L10 CoNi (space group P4/mmm), started as P4/mmm by DFT-PBEsol -> DOS near EF (about ±0.2 eV) 1.113 states/eV per atom, average electron speed at the Fermi level 3.205 10⁵ m/s, spin polarisation in the vicinity of the Fermi level -73.08 %, maximum local spin moment 1.657 μB [experiment: CoNi (Fm-3m): ordered moment = 1.8 μB (for Co, neutron diffraction)]
K₂LaRuO₆ (space group Fm-3m) by SCAN -> DOS near EF (about ±0.2 eV) 0.473 states/eV per atom
LiPtNiGa (space group F-43m) by DFT-HSE06 -> DOS near EF (about ±0.2 eV) 0.322 states/eV per atom, average electron speed at the Fermi level 8.668 10⁵ m/s
NiAg₂ (space group C2/m), at 16 GPa by DFT-PBEsol -> DOS near EF (about ±0.2 eV) 0.644 states/eV per atom, spin polarisation in the vicinity of the Fermi level -13.80 %, maximum local spin moment 0.127 μB
Pt₃Cu₄Sn (space group C2/m), on the lattice of Pt3Pd4Sn by DFT-PBEsol -> DOS near EF (about ±0.2 eV) 0.357 states/eV per atom
La2Ni2Au (space group Cmmm), -2.4% biaxial strain in the (001) plane by vdW-DF-C09 -> DOS near EF (about ±0.2 eV) 0.799 states/eV per atom
InTa₃Bi₅ (space group P6/mmm), -1% biaxial strain in the (10-10) plane by DFT-PBEsol -> DOS near EF (about ±0.2 eV) 0.542 states/eV per atom, strain-induced change in total energy 1.854 meV/atom, half-trace of the in-plane stress tensor (compression negative) -1.058 GPa
Hg₄SnS₄Te (space group R3m) by r2SCAN+rVV10 (remark: doubtful) -> DOS near EF (about ±0.2 eV) 0.223 states/eV per atom